GaSrSiH [#156] by r²SCAN => electrons per atom (filled shells, Ga 4s) 1.1, band centre from the valence band top (filled shells, Ga 4s) -7.53 eV, electrons per atom (filled shells, Ga 4p) 2.3, band centre from the valence band top (filled shells, Ga 4p) -3.84 eV, electrons per atom (filled shells, Si 3p) 3.4, band centre from the valence band top (filled shells, Si 3p) -2.08 eV
Cu2Pt5Rh2 [#12] by r²SCAN => electrons per atom (filled shells, Rh 4d) 8.2, band centre from the Fermi level (filled shells, Rh 4d) -2.71 eV, electrons per atom (filled shells, Pt 5d) 9.0, band centre from the Fermi level (filled shells, Pt 5d) -3.43 eV, electrons per atom (filled shells, Cu 3d) 9.7, band centre from the Fermi level (filled shells, Cu 3d) -2.45 eV
ScGe [#62] by r²SCAN => electrons per atom (filled shells, Sc 3d) 1.9, band centre from the Fermi level (filled shells, Sc 3d) -1.84 eV, electrons per atom (filled shells, Ge 4s) 1.4, band centre from the Fermi level (filled shells, Ge 4s) -9.07 eV, electrons per atom (filled shells, Ge 4p) 3.1, band centre from the Fermi level (filled shells, Ge 4p) -3.14 eV
Ca3Ni2Zn2Sb4 [P-3m1] by r²SCAN => electrons per atom (filled shells, Ni 3d) 9.0, band centre from the Fermi level (filled shells, Ni 3d) -1.27 eV, electrons per atom (filled shells, Zn 3d) 10, band centre from the Fermi level (filled shells, Zn 3d) -7.46 eV, electrons per atom (filled shells, Sb 5s) 1.7, band centre from the Fermi level (filled shells, Sb 5s) -9.53 eV